HfO6Sr2Ti (I4/m), biaxially strained by +1.5% in the (001) plane by GGA-PBEsol → strain normal to the (001) plane -0.858 %
ordered Sc0.6In0.4N (R-3m), biaxially strained by +0.75% in the (0001) plane by GGA-PBE → lowest optical phonon at the zone centre (negative if imaginary) 78.38 cm⁻¹
BiRuO3 (R3c) by GGA-PBE → volume 12 Å³ per atom
BaO6PbSn2 (P4/mmm), under uniaxial strain of +0.5% in the [001] direction by r2SCAN meta-GGA → mean transverse strain -0.121 %